First-principles data

InGa7Sb8 (space group Pmm2, #25), substitutional Ge impurity at the Ga site (site 1 of 5), sublattice concentration 1/14
functional: PBEsol
computed highest occupied to lowest unoccupied eigenvalue gap: 0.000 eV

Ba2SrRuO6 (space group R-3, #148)
functional: MS-PBEl
remark: not the ground state
N(E) within ~0.4 eV of EF: 0.352 states/eV per atom
spin polarisation near the Fermi level: 96.14 %
max. atomic spin moment ms: 1.352 Bohr magnetons

La8Zn (space group I4/mmm, #139)
functional: r2SCAN
N(E) within ~0.2 eV of EF: 1.396 states/eV per atom

SnGeTe2 (space group Fdd2), (100) surface, 15.1 Å film
functional: MACE-MPA-0 (machine-learned potential)
specific surface energy: 0.3 J/m2

HfSnO4 (space group I-4m2, #119), neutral O vacancy (next to 1 Hf and 2 Sn), calculated in a cell of 30 atoms
functional: LDA
computed largest energy gap near the Fermi level: 1.657 eV
computed highest occupied to lowest unoccupied eigenvalue gap: 1.657 eV

CaLaSe2 (space group I41/amd), (001) surface, 8.9 Å film
functional: r2SCAN+SOC
remark: doubtful: the k-mesh, or the interpolation on it, may be too coarse
N(E) within ~0.2 eV of EF: 0.310 states/eV per atom

V11Mo (space group Immm, #71)
functional: HSEsol
N(E) within ~0.4 eV of EF: 1.182 states/eV per atom

CsO3Br (11-20) (space group R3m, #160), t_film = 12.9 Å
functional: HISS+SOC
ionization potential: 7.9 eV